Simulation summary

[HSE06 on r²SCAN+rVV10 geometries] Hf0.5Zr0.5O2:Sr (3.12 cat%) in the monoclinic P21/c phase with compensating V_O on 1.56% of sites, +3% biaxial strain relative to the polar phase's (111) plane, lowest-energy orientation for this phase, one Zr16Hf15SrO63 SQS cell (remark: not checked against measurements): calculated band gap (counting any defect levels) = 5.19 eV
[HSE06 on r²SCAN+rVV10 geometries] perovskite BaTiO3 with 4 La for Ba and 4 Al for Ti in 8 formula units, one quasi-random cell, stress-free, space group Cc (remark: not checked against measurements): calculated band gap = 3.72 eV
[HSE06 on r²SCAN+rVV10 geometries] antipolar Pbca phase of Hf0.5Zr0.5O2 with 6.25% cation-site La and 3.12% anion-site H substitution, no applied stress, one SQS realization with cell contents Hf15Zr15La2O62H2 (remark: not checked against measurements): calculated band gap (counting any defect levels) = 5.41 eV
[HSE06 on r²SCAN+rVV10 geometries] polar Pca2₁ ZrO2 containing Er on 6.25% of cation sites together with compensating O-site vacancies on 1.56% of O sites, (001) film, -2% biaxial strain, one Zr30Er2O63 SQS, lowest-barrier unconstrained switching path found, 32 f.u. (remark: 4f levels left out): calculated band gap (at the transition state) = 5.26 eV
[HSE06 on r²SCAN+rVV10 geometries] non-polar orthorhombic (Pbcn) HfO2 with Sc on 3.12% of the cation sites and H on 1.56% of the anion sites, stress-free, one quasi-random Hf31ScO63H cell (remark: not checked against measurements): calculated band gap (counting any defect levels) = 6.40 eV
[HSE06 on r²SCAN+rVV10 geometries] polar orthorhombic (Pca21) HfO2 with Sc on 12.5% of the cation sites and compensating vacancies on 3.12% of the O sites, (001) film at 0% biaxial strain, one quasi-random Hf28Sc4O62 cell, lowest unconstrained path found for polarization reversal in 32 formula units: calculated band gap (at the transition state) = 5.23 eV
[HSE06 on r²SCAN+rVV10 geometries] polar Pca2₁ HfO2 containing Be on 3.12% of cation sites together with compensating O-site vacancies on 1.56% of O sites, (001) thin film, in-plane biaxial strain 0%, one Hf31BeO63 quasirandom supercell, homogeneous ferroelectric switching along the Pbcm path in which O²⁻ penetrates the cation planes: calculated band gap (at the transition state) = 4.89 eV
[GGA-PBEsol] La:ZrO2 in the antipolar Pbca phase, 6.25 cation% La, with compensating V_O on 1.56% of O sites, -3% biaxial strain relative to the polar phase's (111) plane, lowest-energy orientation for this phase, one Zr30La2O63 SQS cell (remark: not checked against measurements): calculated band gap (counting any defect levels) = 3.30 eV
[GGA-PBEsol] Y-Mo co-doped m-HfO2 (P21/c), 12.5 cat% Y and 6.25 cat% Mo, no applied stress, one SQS realization with cell contents Hf26Y4Mo2O64 (remark: not checked against measurements): calculated band gap (counting any defect levels) = 1.69 eV
[HSE06 on r²SCAN+rVV10 geometries] polar Pca2₁ ZrO2 with cation-site fractions of 3.12% Ca and 6.25% Nb, σ = 0, one Zr29Nb2CaO64 SQS supercell, coherent polarization reversal with polar/spacer layer exchange (remark: the band's highest image may be no saddle; another path to the same state is lower): calculated band gap (at the transition state) = 5.19 eV
[r²SCAN] strontium and tin co-doped zinc blende GaN, 16.7 at.% Sr and 16.7 at.% Sn on the cation sublattice, no applied stress, one SQS realization with cell contents Ga32Sr8Sn8N48 (remark: the same calculation in HSE06 missed its lab check): calculated band gap (counting any defect levels) = 0.57 eV
[HSE06 on r²SCAN+rVV10 geometries] polar orthorhombic (Pca21) Hf0.5Zr0.5O2 with S on 6.25% of the anion sites, stress-free, one quasi-random Hf16Zr16O60S4 cell, uniform polarization reversal with oxygen crossing the cation planes, through Pbcm: calculated band gap (at the transition state) = 3.95 eV
[HSE06 on r²SCAN+rVV10 geometries] B1-MgO/B1-ZnO (111) superlattice, R-3m symmetry, alternating blocks of 1 and 1 cation planes, mechanically free (remark: not checked against measurements): calculated band gap = 4.54 eV
[HSE06 on r²SCAN+rVV10 geometries] polar orthorhombic (Pca21) HfO2 with Al on 6.25% of the cation sites and H on 3.12% of the anion sites, fully relaxed, one Hf30Al2O62H2 SQS, lowest unconstrained polarization switching pathway found for 32 f.u.: calculated band gap (at the transition state) = 6.08 eV
[r²SCAN+rVV10] rock-salt ZnS doped with 16.7 at.% Mg (cation basis), no applied stress, one SQS realization with cell contents Zn40Mg8S48 (remark: the same calculation in HSE06 missed its lab check): calculated band gap (counting any defect levels) = 0.89 eV
[HSE06 on r²SCAN+rVV10 geometries] polar orthorhombic (Pca21) Hf0.5Zr0.5O2 with Gd on 6.25% of the cation sites and compensating vacancies on 1.56% of the O sites, (001) film at +2% biaxial strain, one quasi-random Hf15Zr15Gd2O63 cell, uniform polarization reversal through the tetragonal structure (remark: the tetragonal structure is no minimum here, so the path may pass by others; 4f levels left out): calculated band gap (at the transition state) = 5.26 eV
[HSE06 on r²SCAN+rVV10 geometries] perovskite BaZrO3 with 2 Er substituting for Zr and 1 O vacancy per 8 formula units, zero-stress geometry, most favorable configuration found, SG Pmm2 (remark: not checked against measurements; 4f levels left out): calculated band gap = 4.02 eV
[HSE06 on r²SCAN+rVV10 geometries] zinc- and hafnium-codoped wurtzite GaN, with 8.33% and 8.33% of cation sites occupied, respectively, (0001) thin film under +2% biaxial strain, one quasirandom Ga40Zn4Hf4N48 supercell (remark: this method missed its lab check): calculated band gap (counting any defect levels) = 2.73 eV
[HSE06 on r²SCAN+rVV10 geometries] perovskite-phase CaTiO3 with 1 indium and 1 tantalum co-substituted for titanium in every 8 formula units, most stable configuration found, fully relaxed cell, P1 symmetry (remark: not checked against measurements): calculated band gap = 3.77 eV
[r²SCAN+rVV10] 180-degree domain wall lying in (100) in ferroelectric Pca21 ZrO2, tetragonal mode not reversed, polar layers unshifted, strain ⊥ P: -3% along a, 0% along b (remark: not checked against measurements): calculated band gap (of a single domain, on the supercell's k-mesh) = 4.42 eV, calculated band gap (with the walls, on the supercell's k-mesh) = 4.22 eV, valence band edge relative to a single domain's = 0.05 eV, conduction band edge relative to a single domain's = -0.16 eV
[HSE06 on r²SCAN+rVV10 geometries] tetragonal (P42/nmc) Hf0.25Zr0.75O2 with Gd on 6.25% of the cation sites and compensating vacancies on 1.56% of the O sites, stress-free, one quasi-random Zr23Hf7Gd2O63 cell (remark: not checked against measurements; 4f levels left out): calculated band gap (counting any defect levels) = 5.67 eV
[HSE06 on r²SCAN+rVV10 geometries] polar Pca2₁ HfO2 containing Y on 12.5% of cation sites together with compensating O-site vacancies on 3.12% of O sites, (001) film, +2% biaxial strain, Hf28Y4O62 SQS cell, homogeneous polarization switching with polar and spacer layers interchanged: calculated band gap (at the transition state) = 5.53 eV
[HSE06 on r²SCAN+rVV10 geometries] antipolar orthorhombic (Pbca) HfO2 with Al on 9.38% of the cation sites and V on 9.38% of the cation sites, stress-free, one quasi-random Hf26Al3V3O64 cell (remark: not checked against measurements): calculated band gap (counting any defect levels) = 3.07 eV
[GGA-PBEsol] monoclinic (P21/c) Hf0.75Zr0.25O2 with Ba on 6.25% of the cation sites and compensating vacancies on 3.12% of the O sites, stress-free, one quasi-random Hf23Zr7Ba2O62 cell (remark: not checked against measurements): calculated band gap (counting any defect levels) = 3.82 eV